Simulation summary

Q: What does MEAM (force field) give for TiN (shear strain of +3.6% between the [110] and [001] directions) (remark: without LO-TO splitting)?
A: The highest zone-center phonon frequency is 480 cm⁻¹.

Task: estimate the DFT-LDA result for hexagonal As (No. 194) (remark: doubtful).
Answer: density of states within about 0.4 eV of the Fermi level 0.390 states/eV per atom

Q: What does GGA-PBE give for trigonal YScInN$_{3}$ (No. 156)?
A: The calculated smallest direct gap is 2.062 eV.

Task: estimate the rev-vdW-DF2 result for CrMoO6 (P21/m) (-1.5% biaxial strain in the (001) plane).
Answer: volume 12.2 Å³ per atom